{"formula": "amorphous Ga-Zn oxide (Ga:Zn = 2:1)", "case": "24 Zn atoms, defect-free, quenched sample 7", "xc": "r2SCAN meta-GGA", "remark": "not checked against measurements; a learned potential made the glass", "standard deviation of the initial-state Zn 1s core-level shift across atoms [eV]": 0.38, "lowest Zn 1s binding energy relative to the mean over Zn atoms (initial state) [eV]": -0.67, "max. initial-state Zn 1s BE shift (vs. the mean of these Zn atoms) [eV]": 0.91}
{"formula": "amorphous In-Ga-Zn-O (In:Ga:Zn = 3:1:1)", "case": "14 Zn atoms, pristine structure from quench run 8", "xc": "r2SCAN meta-GGA", "remark": "not checked against measurements; a learned potential made the glass", "standard deviation of the initial-state Zn 1s core-level shift across atoms [eV]": 0.32, "lowest Zn 1s binding energy relative to the mean over Zn atoms (initial state) [eV]": -0.49, "max. initial-state Zn 1s BE shift (vs. the mean of these Zn atoms) [eV]": 0.82}